{"compound": "rhombohedral In6PAs5", "space_group": "R3, rhombohedral", "method": "HSE06 hybrid DFT", "mean atomic volume [Å^3/atom]": 27.9}
{"compound": "cubic MgScZrIr(110)", "space_group": "F-43m, cubic", "system": "9.4 Å thick film", "method": "r2SCAN+D3(BJ)-ATM", "electron work function [eV]": 3.96}